Simulation summary

a Si dangling bond (backed by one Ge, one O and one Si) near the interface of SiO2 on Si0.5Ge0.5(001) strained to Si, 0.7 Å into the Si0.5Ge0.5 from interface 2, total charge 0, reaction: Si• + HF → Si-F + H by LC-ωPBE (remark: one path at one site in one model; the released atom ends up bonded, not free; an end point may not be fully relaxed; the path dips below its start; not checked against measurements) => formation energy of the initial state from the neutral dangling bond and gas-phase HF 0.47 eV
an In dangling bond (backed by two As and one O) near the interface of Al2O3 on In-terminated InAs(001), 0.7 Å into the InAs from interface 2, the lower cation-terminated (001) face of InAs against Al2O3, total charge 0, reaction: among the atoms of In• + HF, a step that breaks In-As and F-H and forms In-O, In-H and Al-F by HSE (remark: one path at one site in one model; not checked against measurements) => formation energy of the initial state from the neutral dangling bond and gas-phase HF 1.05 eV
Si3≡C• adatom over a second-layer C near the polar-face SiO2/4H-SiC interface, 0.5 Å into the amorphous SiO2 from interface 1, the Si face, (0001), of 4H-SiC against SiO2, total charge 0, reaction: C• + HF → C-F + H by r²SCAN (remark: one path at one site in one model; the released atom ends up bonded, not free; an end point may not be fully relaxed; the path dips below its start; not checked against measurements) => formation energy of the initial state from the neutral dangling bond and gas-phase HF -0.33 eV